{"compound": "LaMgMnSnO₆", "space_group": "#7", "method": "r2SCAN+U and HSE06", "stiffness coefficient c46 [GPa]": -1.8}
{"compound": "In₂Te₃", "space_group": "#109", "method": "r2SCAN+rVV10 and r2SCAN", "stiffness coefficient c11 [GPa]": 38.1, "stiffness coefficient c12 [GPa]": 9.9, "stiffness coefficient c13 [GPa]": 5.8, "stiffness coefficient c33 [GPa]": 23.1, "stiffness coefficient c44 [GPa]": 10.3, "stiffness coefficient c66 [GPa]": 1.6}
{"compound": "ZrRhSb", "space_group": "#216", "method": "r2SCAN", "stiffness coefficient c11 [GPa]": 238, "stiffness coefficient c12 [GPa]": 105, "stiffness coefficient c44 [GPa]": 71.2}
{"compound": "Y₃GaS₆", "space_group": "#36", "method": "r2SCAN", "stiffness coefficient c11 [GPa]": 140, "stiffness coefficient c12 [GPa]": 37.5, "stiffness coefficient c13 [GPa]": 43.7, "stiffness coefficient c22 [GPa]": 115, "stiffness coefficient c23 [GPa]": 35.5, "stiffness coefficient c33 [GPa]": 141}